crystal, case, theory, remark, log10 of the Cu(111)/Al2O3 uptake rate ratio at 150 °C, log10 of the Cu(111)/Al2O3 uptake rate ratio at 250 °C, log10 of the Cu(111)/Al2O3 uptake rate ratio at 350 °C
bare Cu(111) versus amorphous Al2O3 with 7.2 OH per nm², "initial uptake of tetrakis(dimethylamido)zirconium with no inhibitor, precursor at 10 Pa", transition-state theory on optB88-vdW//r2SCAN+rVV10 (no better than guessing on published processes), "r2SCAN+rVV10 missed its lab check on sticking probabilities; first steps on ideal surfaces, not a film's selectivity; one patch of a glass that a learned potential made; the slab has a lower form; this approach missed its lab check on selectivity; uptake on Cu(111) may be too high", 0.0, -0.1, -0.9